HSE06 hybrid DFT run on C10H26Co3N4O20P4 (space group P-1, No. 2) finished: calculated energy band gap = 4.8 eV